Calculations on a (100) slab of Sc2Mn2CSi2 (I4/mmm, no. 139) (7.5 Å thick film) with PBEsol yield a specific surface energy of 1.94 J/m².
With PBEsol, we obtain for Ge5SSe3Te (R3m, no. 160) a minimum optical phonon frequency ω_min at the Γ point (imaginary modes negative) of 44.01 cm^-1.
Calculations on a (100) slab of HfNi2B2 (I4/mmm, no. 139) (6.8 Å thick film) with r²SCAN yield a specific surface energy of 3.31 J/m².
Calculations on a (001) slab of Ca2Ni (Cmcm, no. 63) (4.0 Å thick film) with HISS (remark: doubtful: it includes the strain energy of another functional's geometry) yield a specific surface energy of 0.62 J/m².